DFT results

When the (10-10) facet of CaNi2Ga (space group P6_3/mmc) (slab thickness = 7.1 Å) is calculated with DFT-r2SCAN, the specific surface energy is 1.7 J m-2.